First-principles data

At the HSE level, Sc5GeTe5 in C2/m (remark: doubtful: it includes the strain energy of another functional's geometry) shows a ΔEf of -1.35 eV atom⁻¹.
At the r²SCAN level, the (010) surface of Au2SnBi2 in P21/m (4.3 Å film) shows a surface energy γ of 0.30 J m-2.
According to HSE, Sn2SiSe4 in Cm has an average volume per atom of 31.5 Å³/atom.
At the RS-DDH level, rubidium at the barium position in Ba₃NiO₄ in R-3c (1 out of 12) (remark: doubtful) shows a calculated width of the largest electronic gap close to EF of 1.797 eV.
According to PET-OMat-S (machine-learned potential), Mg₂Pd₂Pt₄B in I4/mmm has a Hill shear modulus of 58.68 GPa, a Young's modulus E in the Hill approximation of 157.7 GPa, a highest Γ-point phonon frequency of the simulation cell of 638.4 cm-1, an energy of mixing ΔE_mix (reference states: Mg₂Pt₆B and Mg₂Pd₆B, both in space group Fm-3m) of -19.08 meV/atom, a VRH Poisson's ratio of 0.343 and a polycrystalline P-wave velocity of 4.349 km/s.
At the MVS level, Hf₄SnSe₈Te₂ in P3m1 shows a density of electronic states g(E) within roughly 0.4 eV on either side of the Fermi level of 0.083 states/eV per atom.
According to r2SCAN+D3(BJ)-ATM, the (010) surface of InAlTe3 in Cc (12.9 Å film) has a CBM depth below vacuum of 4.16 eV.
According to SOGGA11, a neutral cobalt antisite on the silver site (next to 6 Ag, 3 Co and 3 Cu) in Co₂Ag₂Cu in R3m (35-atom cell, chemical potentials of the pure elements) (remark: doubtful: it includes the strain energy of another functional's geometry) has a defect formation energy of -0.25 eV.
At the r²SCAN level, a (100)-oriented surface of MgLaCu₂Al in I-4m2 (film thickness 6.2 Å) shows a surface energy γ of 1.17 J m-2.
At the HSE level, the (010) surface of CdZn4Se2Te3 in Cm (6.3 Å film) shows a calculated Eg^dir of 2.573 eV.
According to rev-vdW-DF2, a (11-20)-oriented surface of CaYPt₄Sn₂ in P-6m2 (film thickness 6.8 Å) (remark: doubtful: it includes the strain energy of another functional's geometry) has a surface energy γ of 1.23 J m-2.
At the LDA+U level, BaSrZrMnO₆ in F-43m (remark: not the ground state; doubtful) shows an electron effective mass of 0.45 m_0.
At the optB88-vdW level, FeNiGe₄ in Cmmm shows a magnetic moment of 0.14 Bohr magnetons per atom.
According to HSE, hydrogen at the fluorine position (4-fold site) in Na₂ScAgF₆ in R3 (1 out of 24) has a unit-cell parameter a of 5.760 Å, a cell parameter along the c axis of 15.38 Å, an average nearest-neighbor distance at the 4-coordinate dopant site of 2.170 Å and a relative change in volume per atom of 0.192 %.
According to r2SCAN+D3(BJ)-ATM, a neutral sulfur antisite on the platinum site (next to 6 Se) in SnPt₂S₂Se₄ in P3m1 (36-atom supercell) has a calculated gap between the highest occupied and lowest unoccupied levels of 0.074 eV.
According to GGA-PBEsol, MoIr₃Co₂ in P-1 has a magnetic moment of 0.32 Bohr magnetons per atom.